Computed values

We ran optB88-vdW//rev-vdW-DF2 on the reaction Al(CH3CH(CH2)CH3)3* + CuI* → Al(CH3CH(CH2)CH3)3I* + Cu* on Al/Cu-terminated η2-CuAl(001) (axes b < c < a) (remark: the same calculation in rev-vdW-DF2 missed its lab check; a pose with a barely broken bond is lower; only an estimate, as no saddle converged) and found that its activation barrier from the separately adsorbed reactants is 0.60 eV.
When the surface reaction TiF4* + SiI3* → TiF3* + SiFI3* on the mixed Si/Ti-terminated C54-TiSi2(131) surface (axes a < b < c) is calculated with optB88-vdW//rev-vdW-DF2 (remark: the same calculation in rev-vdW-DF2 missed its lab check; only an estimate, as no saddle converged), the activation barrier from the separately adsorbed reactants is 1.48 eV.
When the reaction Ti(CH3)Cl3* + H* → Ti(CH3)Cl2* + HCl* on Al-terminated Al3Ti(110) is calculated with optB88-vdW//rev-vdW-DF2 (remark: the same calculation in rev-vdW-DF2 missed its lab check; DFT didn't follow the whole path), the activation barrier from the separately adsorbed reactants is 1.92 eV.
When the reaction Al(CH3CH(CH2)CH3)3* + Ni(tmeda)Cl2* → Al(CH3CH(CH2)CH3)3Cl* + Ni(tmeda)Cl* on Al-terminated NiAl(100) (tmeda: tetramethylethylenediamine) is calculated with optB88-vdW//rev-vdW-DF2 (remark: the same calculation in rev-vdW-DF2 missed its lab check; only an estimate, as no saddle converged), the activation barrier from the separately adsorbed reactants is 1.29 eV.
We ran rev-vdW-DF2 on the reaction Ir(acac)(CO)2* + O* → Ir(CO)2* + CH3C(O)2CHC(CH3)O* on Ir(100) (acac: acetylacetonate) (remark: this method missed its lab check; only an estimate, as no saddle converged) and found that its activation barrier from the separately adsorbed reactants is 0.94 eV.
We ran rev-vdW-DF2 on the reaction Ru(CO)5* + O* → Ru(CO)4* + CO2* on Ru(0001) (remark: this method missed its lab check; a ligand is bound by another atom than usual; the barrier may be far too high, as the path may not begin at the reactant's lowest pose; the path's real top is probably higher; only an estimate, as no saddle converged) and found that its activation barrier from the separately adsorbed reactants is 1.50 eV.
When the reaction MoF6* + Zn* → MoF5* + ZnF* on Mo(110) precovered with 14.3 Zn per nm² (supercell area of 1.12 nm²) is calculated with r²SCAN+rVV10//rev-vdW-DF2 (remark: the same calculation in rev-vdW-DF2 missed its lab check on clean surfaces' barriers; the barrier may be too low, as DFT didn't follow the whole path; DFT didn't follow the whole path), the activation barrier from the separately adsorbed reactants is 0.03 eV.
We ran rev-vdW-DF2 on the elementary step H2(ads) + Br(ads) → HBr(ads) + H(ads) on Mo/Si-terminated tetragonal MoSi2(110) (remark: this method missed its lab check; the top lies below the separated reactants or products) and found that its activation barrier from the separately adsorbed reactants is 1.38 eV.
We ran RPBE//rev-vdW-DF2 on the conversion of surface-bound WO2Cl2 and Si(CH3)3 into surface-bound WO2Cl and SiCl(CH3)3 on W(110) (remark: a pose with a barely broken bond is lower; an earlier saddle may be higher) and found that its activation barrier from the separately adsorbed reactants is 1.44 eV.
When the reaction ZrI4* + Al* → ZrI3* + AlI* on Al-terminated D023-ZrAl3(110) is calculated with optB88-vdW//rev-vdW-DF2 (remark: the same calculation in rev-vdW-DF2 missed its lab check; the saddle is only one stage's, and another may be higher; DFT didn't follow the whole path), the activation barrier from the separately adsorbed reactants is 0.63 eV.
We ran rev-vdW-DF2 on the reaction CH3C(O)2CHC(CH3)O* + O* → CH3C(O)2CHC(CH2)O* + OH* on Rh(100) (remark: this method missed its lab check; a lower path, on which other bonds change too, may exist) and found that its activation barrier from the separately adsorbed reactants is 0.84 eV.
When the reaction Sc(N(CH3)2)3* + H* → Sc(N(CH3)2)2* + HN(CH3)2* on Sc/Si-terminated ScSi(010) (axes c < a < b) is calculated with RPBE//rev-vdW-DF2 (remark: the saddle is only one stage's, and another may be higher; DFT didn't follow the whole path), the activation barrier from the separately adsorbed reactants is 1.61 eV.
When the reaction Al(CH3)2Cl2* + RuCl(CO)3* → Ru(CH3)Cl(CO)3* + Al(CH3)Cl2* on Al/Ru-terminated RuAl(110) is calculated with r²SCAN+rVV10//rev-vdW-DF2 (remark: the same calculation in rev-vdW-DF2 missed its lab check; a bond is so stretched that an adsorbate may be little more than its pieces; the barrier may be far too high, as the path may not begin at the reactant's lowest pose; the path may not begin at the reactant's pose; the slab's lower magnetic state isn't used), the activation barrier from the separately adsorbed reactants is 2.60 eV.
When the reaction Cu(iPr-amd)* + H* → Cu* + HiPr-amd* on Al-terminated θ-CuAl2(001) precovered with 16.4 H per nm² (1.83 nm² cell, HiPr-amd: N,N'-diisopropylacetamidine, iPr-amd: N,N'-diisopropylacetamidinate) is calculated with r²SCAN+rVV10//rev-vdW-DF2 (remark: the same calculation in rev-vdW-DF2 missed its lab check on clean surfaces' barriers; the surface itself rearranges; the layer rearranges into a higher form than its reference, and a lower one may exist; the barrier may be too high, as the path starts above the reactants' lowest state; may include a further rebuilding of the surface; the barrier may be too low, as DFT didn't follow the whole path), the activation barrier from the separately adsorbed reactants is 2.12 eV.
We ran rev-vdW-DF2 on the reaction Co(tmeda)Cl2* + SiI3* → Co(tmeda)Cl* + SiClI3* on Co/Si-terminated CoSi2(110) (tmeda: tetramethylethylenediamine) (remark: this method missed its lab check; close to its periodic image, so may depend on the cell's size; only an estimate, as no saddle converged) and found that its activation barrier from the separately adsorbed reactants is 0.80 eV.
When HI_ads + O_ads -> OH_ads + I_ads on Ni2Al3(10-11) (Al-terminated) is calculated with RPBE//rev-vdW-DF2, the activation barrier from the separately adsorbed reactants is 0.20 eV.
When the reaction SiH4* + Cl* → SiH3* + HCl* on Si-terminated Mo5Si3(110) is calculated with optB88-vdW//rev-vdW-DF2 (remark: the same calculation in rev-vdW-DF2 missed its lab check; only an estimate, as no saddle converged), the activation barrier from the separately adsorbed reactants is 2.13 eV.
We ran rev-vdW-DF2 on the reaction MoO2Br2* + Si* → MoO2Br* + SiBr* on Si-terminated Mo3Si(110) precovered with 11.8 O per nm² (supercell area of 1.35 nm²) (remark: this method missed its lab check on clean surfaces' barriers; the surface itself rearranges; the layer rearranges into a higher form than its reference, and a lower one may exist; the layer has a lower arrangement that the search missed; the barrier may be too low, as DFT didn't follow the whole path; DFT didn't follow the whole path) and found that its activation barrier from the separately adsorbed reactants is 1.86 eV.
When the reaction TaBr5* + Si* → TaBr4* + SiBr* on Si-terminated TaSi2(10-12) precovered with 11.8 Si per nm² (supercell area of 1.53 nm²) is calculated with optB88-vdW//rev-vdW-DF2 (remark: the same calculation in rev-vdW-DF2 missed its lab check on clean surfaces' barriers; the surface itself rearranges), the activation barrier from the separately adsorbed reactants is 0.69 eV.
When the reaction Ni(CH2CHCH2)(Cp)* + H* → Ni(Cp)* + CH3CHCH2* on Ni/Si-terminated NiSi(010) (axes b < a < c) is calculated with rev-vdW-DF2 (remark: this method missed its lab check; a lower path, on which other bonds change too, may exist; the barrier may be far too high, as the path may not begin at the reactant's lowest pose; only an estimate, as no saddle converged), the activation barrier from the separately adsorbed reactants is 1.11 eV.
We ran optB88-vdW//rev-vdW-DF2 on the conversion of adsorbed CH3N(CH)CH2CH(CH3)O and adsorbed oxygen into adsorbed CH3N(C)CH2CH(CH3)O and adsorbed OH on Ni(111) (remark: the same calculation in rev-vdW-DF2 missed its lab check; only an estimate, as no saddle converged) and found that its activation barrier from the separately adsorbed reactants is 0.71 eV.
When the reaction Co(Me-amd)* + O* → Co* + CH3NC(CH3)(O)NCH3* on Co(0001) (Me-amd: N,N'-dimethylacetamidinate) is calculated with r²SCAN+rVV10//rev-vdW-DF2 (remark: the same calculation in rev-vdW-DF2 missed its lab check), the activation barrier from the separately adsorbed reactants is 1.47 eV.
We ran r²SCAN+rVV10//rev-vdW-DF2 on the reaction Si3H8* + F* → SiH3SiH2SiH2* + HF* on Si-terminated PtSi(011) (axes b < a < c) precovered with 5.1 F per nm² (1.58 nm² cell) (remark: the same calculation in rev-vdW-DF2 missed its lab check on clean surfaces' barriers; it may split as it lands; the surface itself rearranges) and found that its activation barrier from the separately adsorbed reactants is 2.15 eV.
When the reaction Zr(N(CH3)2)3(Cp)* + H* → Zr(N(CH3)2)3* + CpH* on Si-terminated ZrSi2(021) (axes c < a < b) is calculated with optB88-vdW//rev-vdW-DF2 (remark: the same calculation in rev-vdW-DF2 missed its lab check; a much lower path may exist; only an estimate, as no saddle converged), the activation barrier from the separately adsorbed reactants is 1.92 eV.